Crystal  Symmetry  Theory  Calculated smallest direct band-gap energy Eg,dir [eV]
CsCuHfTe2S  Cmcm  HSE06  0.64